Simulation summary

orthorhombic AlLa$_6$Ge$_2$ in Immm, No. 71 / r²SCAN / shear modulus G: 24.7 GPa / elastic modulus (E): 61.8 GPa / Poisson's coefficient ν: 0.25 / crystallographic density D$_x$: 5.94 g/cm³ / bulk modulus B: 41.0 GPa / elastic anisotropy (universal index): 0.04
monoclinic PbRbCsS$_2$ in C2/m, No. 12 / r2SCAN+rVV10 shifted to the HSE06 gap / static refractive index n(0): 2.10 / electronic contribution to the dielectric constant: 4.39 / n(589 nm): 2.27 / birefringence Δn at long wavelengths: 0.094 / birefringence (λ = 589 nm): 0.362 / direct absorption edge (α = 1 μm⁻¹): 1.89 eV
orthorhombic Ga$_3$Pt$_2$Rh$_3$ in Immm, No. 71 / r²SCAN / formation energy from the elements: -0.55 eV per atom
ZrRuB4 in Cmmm / r²SCAN / 4d-projected electron count per Zr site in the occupied bands: 2.8 / barycentre of the filled part of the Zr 4d band referenced to the Fermi energy: -4.19 eV / 4d-projected electron count per Ru site in the occupied bands: 7.1 / barycentre of the filled part of the Ru 4d band referenced to the Fermi energy: -3.78 eV / 2p-projected electron count per B site in the occupied bands: 2.5 / barycentre of the filled part of the B 2p band referenced to the Fermi energy: -5.56 eV
triclinic C$_{15}$H$_{13}$MnNO$_5$ in P-1, No. 2 / r2SCAN+rVV10 / elastic stiffness constant C$_{24}$: 9.5 GPa / elastic stiffness constant C$_{25}$: 2.3 GPa / elastic stiffness constant C$_{26}$: -2.5 GPa / elastic stiffness constant C$_{34}$: 10.9 GPa / elastic stiffness constant C$_{35}$: 8.0 GPa / elastic stiffness constant C$_{36}$: -6.8 GPa
monoclinic potassium hyperoxide in C2/c, No. 15 / r²SCAN / theoretical band-gap energy: 1.04 eV
orthorhombic MoTaHf in Imma, No. 74 / r²SCAN / L* value: 82 / a* value: -1 / CIELAB b*: -3 / chroma C*: 3
TiTaMo4 in Cmmm / r²SCAN / shear modulus G: 106 GPa / elastic modulus (E): 275 GPa / Poisson's coefficient ν: 0.30 / crystallographic density D$_x$: 10.6 g/cm³ / bulk modulus B: 229 GPa / elastic anisotropy (universal index): 0.23
tetragonal Ga$_3$AuAg$_4$Sr$_2$ in P-4m2, No. 115 / r²SCAN / real dielectric function ε$_1$(633 nm): -13 / absorptive part ε$_2$ of the complex permittivity for 633 nm light: 12
tetragonal PtIr$_6$Rh in P4/mmm, No. 123 / r²SCAN / ε$_2$^inter(0.5 eV): 132 / ε$_2$^inter(0.75 eV): 75 / ε$_2$^inter(1 eV): 49 / ε$_2$^inter(1.25 eV): 42 / ε$_2$^inter(1.5 eV): 38 / ε$_2$^inter(2 eV): 33
monoclinic SnCeBr$_6$ in C2/m, No. 12 / r2SCAN+rVV10 / n-type DOS effective mass: 36 m₀ / effective conduction band density of states (300 K): 5.5e+21 cm^-3 / energy separation to the next conduction band: 0.11 eV / hole effective mass m$_h$*: 1.2 m₀ / in-plane hole mass: 0.86 m₀ / m*$_{DOS}$,h: 2.5 m₀
hexagonal NiCo$_6$As$_4$ in P-6m2, No. 187 / r²SCAN / 4p-projected electron count per As site in the occupied bands: 3.7 / barycentre of the filled part of the As 4p band referenced to the Fermi energy: -5.11 eV
orthorhombic Bi$_2$Rh$_2$NbY in Pmn2$_1$, No. 31 / r²SCAN / V/N: 22.3 Å^3/atom
monoclinic TiPaLi$_2$S$_4$ in P2/m, No. 10 / r²SCAN / magnetic moment per atom: 0.00 μ_B/atom
trigonal GaFe$_8$Nb$_3$ in P3m1, No. 156 / r²SCAN / shortest Fe–Fe distance: 2.38 Å / closest Nb–Fe contact distance: 2.78 Å / closest Fe–Ga contact distance: 2.79 Å
triclinic CuAs$_{10}$ in P-1, No. 2 / r2SCAN+rVV10 / 3d-projected electron count per Cu site in the occupied bands: 9.7 / centroid of the occupied Cu 3d PDOS (E$_{VBM}$ = 0): -2.71 eV / 4s-projected electron count per As site in the occupied bands: 1.7 / centroid of the occupied As 4s PDOS (E$_{VBM}$ = 0): -10.92 eV / 4p-projected electron count per As site in the occupied bands: 3.3 / centroid of the occupied As 4p PDOS (E$_{VBM}$ = 0): -3.66 eV